r2SCAN predicts that amorphous AlN with one added Sb atom (charge +3, mean over cells' lowest sites) (remark: this method missed its lab check; a learned potential made the glass) has a separation of the antimony atom from its closest neighbor of 2.00 Å.